PBE+D3(BJ) gives NbW3S7Se (Cm) a lattice constant a of 24.78 Å, a lattice constant b of 3.207 Å, a lattice constant c of 5.558 Å, a density of 7.310 g/cm³, a mean distance to the nearest neighbour of 2.422 Å and a β of the conventional cell of 102.9 °. PET-OMat-S (machine-learned potential) gives tetragonal MoTaO4 (P-42_1m, no. 113) (remark: doubtful: it relaxed to a cell whose proportions differ from the given one's by over 8%) an elastic constant C44 of 76.54 GPa. GW (G0W0@PBEsol) gives cubic ZrC (F-43m, no. 216) (at the lattice parameters of SnC) a theoretical smallest direct gap of 0.529 eV. PBE predicts that TiW (Pm-3m) has a volume of 16.0 Å³ per atom.